Computed values

[DD-RSH-CAM] indium(III) arsenide, fluorine-for-arsenic substitution (F_As) (remark: this charge state isn't settled): shortest F–In separation, defect charge +2 = 2.21 angstrom, off-centre displacement of the F atom at charge +2 = 0.81 angstrom, shortest F–In separation, defect charge 0 = 2.19 angstrom, off-centre displacement of the F atom at charge 0 = 1.16 angstrom